Computed values

r2SCAN+rVV10 predicts that tetragonal Sc$_{2}$Rb$_{2}$Sb$_{2}$S (I4/mmm, No. 139) has a dip position in the reflection spectrum of 630 nm and a reflectivity at the dip wavelength of 30 %.

r2SCAN shifted to the HSE06 gap + SOC predicts that tetragonal BiSr$_{2}$Cs$_{2}$P (P4mm, No. 99) has a static refractive index n(0) of 2.52, a high-frequency dielectric constant of 6.36, a refractive index n (λ = 589 nm) of 3.16, a double refraction at long wavelengths of 0.047, a Δn at 589 nm of 0.320 and a photon energy hν at the 1 per micron onset of direct absorption of 1.57 eV.

r2SCAN+U predicts that trigonal RuCoCaO$_{6}$ (P312, No. 149) has a main component V$_{zz}$ of the EFG tensor at Ca of -0.175 ×10²¹ V/m², an electric field gradient asymmetry η at the calcium nucleus of 0.14, a Ca NQCC (absolute value) of 0.173 MHz, a highest pure quadrupole resonance frequency of calcium of 0.037 MHz, a main component V$_{zz}$ of the EFG tensor at Co of 0.35 ×10²¹ V/m² and an electric field gradient asymmetry η at the cobalt nucleus of 0.35.

r2SCAN+rVV10 gives KEuS2 (R-3m) a potassium 3p occupation number per atom of 6.0, a centre of gravity of the occupied K 3p states with respect to the Fermi energy of -12.92 eV, a europium 5d occupation number per atom of 1.8, a europium 4f occupation number per atom of 6.4, a centre of gravity of the occupied Eu 4f states with respect to the Fermi energy of -0.97 eV and a sulfur 3p occupation number per atom of 4.8.